Computed values

- cubic sodium tetraselenophosphate [I4̄3m]: ωB97X theoretical bandgap energy 6.97 eV
- HfMoZn₄ [F4̄3m]: revTPSS theoretical bandgap energy 0.00 eV